DFT results

aqueous cleavage of the Sb-O bond of Sb(OH)2-OSb(OH)2 (a cluster model of the native oxide of a III-V compound of Sb) by F⁻, 3 further explicit waters, etchant at 1 mol/L, associative path | LC-ωPBE-D3(BJ)/SMD//B3LYP-D4 (remark: this method missed its lab check; the change with temperature is unreliable) | log10 of the Eyring rate per bond in s⁻¹ (80 °C, 1 mol/L of etchant): 0.8
Al(CH3)2(ads) + TiI4(ads) → Al(CH3)2I(ads) + TiI3(ads) on Al-terminated γ-TiAl(110) | RPBE//rev-vdW-DF2 (remark: may include the slab's own magnetism; an adsorbed state has a lower form, perhaps behind a barrier; a lower minimum lies just before the saddle; no saddle, and the path may rise further; a reactant or product has no intact minimum; the top lies below the separated reactants or products) | energy of the proposed path's top above the separately adsorbed reactants: -1.04 eV
clean Si(100)-p(2×2) surface with asymmetric dimers, surface Si atom (bonded to 3 Si, and to Cl of the adsorbate; 0.3 Å below the adsorbate-free surface's top heavy atom) beside reacted SiH3Cl (split into SiH3 (on Si) and Cl (on Si)), coverage 0.85 per nm² | r2SCAN ΔSCF on r2SCAN+rVV10 geometries (remark: its lab check passed, but had no case like this; other products may be lower) | core-level Si 2p3/2 binding energy (from the vacuum level of the adsorbate-free surface, calibrated to one measured line): 105.06 eV | core-level Si 2p3/2 binding-energy shift (relative to the substrate's own line): 0.82 eV | initial-state part of the Si 2p3/2 shift (relative to the substrate's own line): 0.61 eV | final-state (screening) part of the Si 2p3/2 shift (relative to the substrate's own line): 0.21 eV
amorphous SiO2 with 4.1 OH/nm², reaction C2F3O2* + H* → CF3COOH at a full inhibitor layer of CF3COOH (bound by CF3COOH + OH* → C2O2F3* + H2O; 3.4 per nm²), 1.45 nm² cell | transition-state theory on ωB97M-V//r2SCAN+rVV10 (remark: r2SCAN+rVV10 missed its lab check on layers' densities and losses; one patch of a glass that a learned potential made; the adsorbed product is no minimum; the slab has a lower form) | Arrhenius activation energy of desorption of the gaseous product (250 °C): 0.60 eV | log10 of the rate constant of desorption of the gaseous product in s⁻¹ (250 °C): 11.4